Ba4Pd4Te3Se in Imm2
functional: r²SCAN
longest Te bond length in the first coordination shell: 2.746 Å

Mg3Te2S in Cc, 1.5 GPa
functional: r²SCAN
longest Te bond length in the first coordination shell: 2.777 Å
volume strain ε_V: -3.173 %

WSeTe in C2/m, (100)-plane biaxial strain: -1%
functional: r²SCAN+D3(BJ)
longest Te bond length in the first coordination shell: 2.815 Å
strain perpendicular to the (100) plane: 0.927 %

BeMg3SeTeS2 in Cm, +1.6% uniaxial deformation along [010]
functional: r²SCAN
longest Te bond length in the first coordination shell: 2.790 Å
mean ε_trans: -0.524 %

Cd4Hg2S3TeSe2 in Cm, -2.4% biaxial strain in the (001) plane
functional: r²SCAN
longest Te bond length in the first coordination shell: 2.798 Å
strain perpendicular to the (001) plane: 2.148 %

SnPtS2Te2 in P2/m, -1.2% uniaxial deformation along [100]
functional: r²SCAN+D3(BJ)
longest Te bond length in the first coordination shell: 2.852 Å
mean ε_trans: 0.194 %

BeZn4SeTe4 in Imm2, (001)-plane biaxial strain: +1.5%
functional: r²SCAN
longest Te bond length in the first coordination shell: 2.663 Å
strain perpendicular to the (001) plane: -1.601 %

LaTeO3F in P-1
functional: r²SCAN
longest Te bond length in the first coordination shell: 1.883 Å

BeCdSeTe in Pmm2, (100)-plane biaxial strain: +1.5%
functional: HSE
longest Te bond length in the first coordination shell: 2.487 Å
strain perpendicular to the (100) plane: -1.027 %

Ac2Lu2Te5S in Cm, (010)-plane biaxial strain: -0.8%
functional: r²SCAN
longest Te bond length in the first coordination shell: 3.574 Å
strain perpendicular to the (010) plane: 0.503 %

BeZnSeTe in Pmm2, +2.4% uniaxial deformation along [001]
functional: r²SCAN
longest Te bond length in the first coordination shell: 2.606 Å
mean ε_trans: -0.766 %

CdMg3ZnS2Te3 in Cm, (001)-plane biaxial strain: -0.8%
functional: r²SCAN
longest Te bond length in the first coordination shell: 2.830 Å
strain perpendicular to the (001) plane: 0.919 %